Simulation summary

Q: What does r²SCAN+rVV10 give for a neutral Nb vacancy in 1T-niobium disulfide (under +1% of biaxial strain in the (0001) plane, 27-atom cell, Nb-rich) (remark: doubtful: it includes the strain energy of another functional's geometry)?
A: The formation energy is 4.13 eV.

Task: estimate the rVV10 result for neutral antisite Nb on the Mo sublattice (site 2 of 3) in NbMo<sub>3</sub>S<sub>8</sub> [Pmm2] (24-atom cell, from the pure elements) (remark: doubtful: it includes the strain energy of another functional's geometry).
Answer: formation energy -0.41 eV